Calculated properties

* (110) Al3CuNiCo surface [P4mm], 6.1 Å film: DFT-LDA net moment 0.05 μB per atom
* (100) CuCsF3 surface [P4/mbm], 12.9 Å film: HSE06 hybrid DFT net moment 0.20 μB per atom
* CuF3 [C2/m]: r²SCAN+D3(BJ) net moment 0.50 μB per atom
* GaNi4Fe3 [I4/mmm]: r2SCAN meta-GGA net moment 1.34 μB per atom
* (110) AgPd2V surface [P4/mmm], 3.9 Å film: DFT (PBEsol) net moment 0.39 μB per atom
* (10-11) Co6TiSi6 surface [P6/mmm], 3.6 Å film: DFT (PBEsol) net moment 0.14 μB per atom
* (001) Au2Ho surface [I4/mmm], 4.5 Å film: DFT (PBEsol) net moment 1.18 μB per atom
* (110) Mn2NbHf surface [P4/mmm], 8.7 Å film: MVS net moment 0.77 μB per atom